First-principles data

Task: estimate the one-shot HSE06 on r2SCAN+rVV10 orbitals and geometries result for a free-standing brookite TiO2 nanosheet with (100) faces and 6 cation layers (top and bottom surfaces each with 1 additional O bonded as peroxide per 28 Å² in-plane cell, indices in the 9.2 × 5.4 × 5.1 Å basis) (remark: not checked against measurements; these methods wrongly put other TiO2 phases below rutile).
Answer: energy above the bulk rutile polymorph (P42/mnm) plus free O2 at 0 K 351.8 meV per cation and E_bulk(parent crystal) − E_bulk(rutile, P42/mnm) -42.7 meV per cation